First-principles data

r2SCAN, with independent particles gives In2TeS4 (space group I4/m) (gap: own) a highest principal long-wave refractive index of 2.93 and an energy of the single oscillator that stands for its dispersion of 4.1 eV.